Calculated properties

MoW₃ in #225 was studied in r²SCAN, where its electrons per atom (filled shells, W 5d) equals 4.9, its band centre from the Fermi level (filled shells, W 5d) equals -3.17 eV, its electrons per atom (filled shells, Mo 4d) equals 5.2 and its band centre from the Fermi level (filled shells, Mo 4d) equals -3.17 eV.
BaCo₂P₂O₈ in #14 was studied in r2SCAN+U, where its electron mass (along c) equals 43 m_e.
AlPtLu in #62 was studied in r²SCAN, where its resistivity times mean free path along worst axis equals 25.2 ×10⁻¹⁶ Ω m².
Within r²SCAN, IrCa₂Li₂O₆ in #12 is found to have a volume of 12.8 Å³ per atom.
Within r2SCAN+SOC, C₁₉H₂₀O in #36 is found to have a valence spin splitting of 0.00 meV and a conduction spin splitting of 0.00 meV.
Within r²SCAN, In₁₁Ba₃ in #71 is found to have a formation energy of -0.48 eV per atom.
Within r²SCAN, Pd₃Ca₂As₅ in #72 is found to have a resistivity times mean free path along worst axis of 46.4 ×10⁻¹⁶ Ω m².
C₂₆H₂₈CoN₆O₈ in #2 was studied in r2SCAN+rVV10, where its electron density of states mass equals 5.0 m_e, its effective density of conduction states at 300 K equals 2.8e+20 per cm³, its distance to the next conduction band of its spin equals 0.00 eV, its distance to the conduction bottom of the other spin equals 0.06 eV, its hole density of states mass equals 11 m_e and its effective density of valence states at 300 K equals 9.2e+20 per cm³.
CrTiAs₂ in #164 was studied in r²SCAN, where its formation energy equals -0.73 eV per atom.
Within r²SCAN, Ga₇CuBa₂ in #99 is found to have a field gradient Vzz (Cu) of -1.30 ×10²¹ V/m², a field gradient's asymmetry (Cu) of 0.00, a quadrupole coupling size (Cu) of 6.89 MHz and a highest NQR line (Cu) of 3.45 MHz.
Within r²SCAN, V₉Se₈ in #1 is found to have a hole mass (at 36° from the normal to the ab plane) of 1.5 m_e, a hole mass (at 49° from the normal to the bc plane) of 4.5 m_e and a hole mass (at 32° from a) of 16 m_e.
C₁₄H₁₃CuN₃OS in #2 was studied in r2SCAN+rVV10, where its other spins edge below the valence band top equals 0.07 eV and its other spins edge above the conduction band bottom equals 0.74 eV.
Within r²SCAN, Nb₃TaMg₂N₆ in #12 is found to have a volume of 10.4 Å³ per atom.
NdCoSi3 in I4mm was studied in r²SCAN, where its states at the Fermi level equals 0.34 per eV per atom.
Pt₂Nb₅Ti in #115 was studied in r²SCAN, where its resistivity times mean free path along worst axis equals 18.6 ×10⁻¹⁶ Ω m².
Within r²SCAN, InGaSn6 in P4/mmm is found to have a quadrupole coupling size (Ga) of 6.72 MHz and a highest NQR line (Ga) of 3.36 MHz.
Within r²SCAN, NbAgF₆ in #163 is found to have a bulk modulus of 10 GPa.
Within r²SCAN, Au₄Sr in #139 is found to have a mean Bader basin volume (Sr) of 17.4 Å³ and a mean Bader basin volume (Au) of 23.1 Å³.
YHf2In4 in I4/mmm was studied in r²SCAN, where its states at the Fermi level equals 0.43 per eV per atom.
Within r2SCAN+rVV10 shifted to the HSE06 gap, U₂AcK₃Te₆ in #12 is found to have a calculated onset above band gap of 0.35 eV, an onset of direct absorption at 10 per μm of 1.67 eV, a direct absorption at 589 nm of 4.0 per μm and an efficiency of an ideal solar cell 0.5 μm thick by direct absorption of 20.3 %.
Within r²SCAN, CoTiB in #62 is found to have an electrons per atom (filled shells, Ti 3d) of 2.8, a band centre from the Fermi level (filled shells, Ti 3d) of -2.31 eV, an electrons per atom (filled shells, Co 3d) of 7.8, a band centre from the Fermi level (filled shells, Co 3d) of -2.22 eV, an electrons per atom (filled shells, B 2p) of 2.8 and a band centre from the Fermi level (filled shells, B 2p) of -3.44 eV.
Within r2SCAN+rVV10, La₄GeBiSe₂ in #10 (remark: metallic, and in good metals electrons carry most of the heat) is found to have a bulk over shear modulus of 1.74, a longitudinal sound speed of 4.09 km/s, a transverse sound speed of 2.33 km/s, a mean sound speed of 2.59 km/s, a Debye temperature of 246 K and a minimum lattice thermal conductivity of 0.49 W/(m K).
HfNb3C4 in Pm-3m was studied in r²SCAN, where its absorption of a small sphere in water (400 to 700 nm) equals 18 μm²/μm³ and its absorption of a small sphere in water (700 to 1350 nm) equals 8.6 μm²/μm³.
Within r2SCAN+rVV10, K3CeP2S8 in P21/c is found to have an other spins edge below the valence band top of 1.17 eV and an other spins edge above the conduction band bottom of 0.58 eV.
Li4TmY3Te8 in R-3m was studied in r2SCAN+rVV10, where its electron effective mass equals 0.45 electron masses.
FeLuCsSe₃ in #11 was studied in r2SCAN+rVV10, where its band centre from the valence band top (filled shells, Fe 3d) equals -3.39 eV, its electrons per atom (filled shells, Se 4p) equals 4.8 and its band centre from the valence band top (filled shells, Se 4p) equals -2.70 eV.
TiMn₂Na₃Se₆ in #12 was studied in r²SCAN, where its plasma frequency equals 1.33 eV, its rms Fermi velocity equals 2.21 ×10⁵ m/s, its resistivity times mean free path equals 65.5 ×10⁻¹⁶ Ω m², its lowest plasma frequency equals 0.65 eV, its highest plasma frequency equals 1.58 eV and its resistivity times mean free path along best axis equals 48.1 ×10⁻¹⁶ Ω m².
PdFeP₆ in #12 was studied in r²SCAN, where its states at the Fermi level equals 0.045 per eV per atom.
CaTl₃Na₃I₈ in #166 was studied in r2SCAN+rVV10, where its electrons per atom (filled shells, Tl 6s) equals 2.0, its band centre from the valence band top (filled shells, Tl 6s) equals -4.08 eV, its electrons per atom (filled shells, Tl 6p) equals 0.9, its electrons per atom (filled shells, I 5p) equals 5.5 and its band centre from the valence band top (filled shells, I 5p) equals -1.65 eV.
Within r²SCAN, Pt₅MnTi₄ in #47 is found to have a site moments (Mn) of 3.97 μB.
UCs₆S₆ in #148 was studied in r2SCAN+rVV10, where its elastic constant (C15) equals -3.4 GPa.
Within r2SCAN+rVV10 shifted to the HSE06 gap, C₁₈H₃₀O₂₄Zn₃ in #5 is found to have a refractive index at long wavelengths of 1.70, an electronic permittivity of 2.88, a refractive index at 589 nm of 1.74, a birefringence at long wavelengths of 0.275, a birefringence at 589 nm of 0.311 and a Abbe number of 25.